Calculated properties

At the r²SCAN level, InAlAs$_{2}$(001) covered by V$_{3}$Pd shows a specific interfacial energy of 0.78 J/m^2.